* Sn2CdZnO6 [R32]: PBEsol+U CBM effective mass 0.16 m_e
* Al2Ga4AsSb5 [C2]: LDA (remark: doubtful: the gap is so narrow that the bands may be inverted) CBM effective mass 0.02 m_e
* Sc2LuRb3Po6 [C2/m]: PBEsol (remark: doubtful: it relaxed to a cell whose proportions differ from the given one's by over 8%) CBM effective mass 0.55 m_e
* Ca2V2O7 [C2/m]: LDA (remark: doubtful) CBM effective mass 1.83 m_e
* InBN2 [I-42d]: HSEsol CBM effective mass 0.36 m_e
* PtAl2In6O8 [Fm-3m]: mBJ CBM effective mass 0.23 m_e
* Cd2Zn6SeTe7 [Pmm2]: r²SCAN CBM effective mass 0.12 m_e
* GaAlS3 [Cc]: vdW-DF2 CBM effective mass 0.33 m_e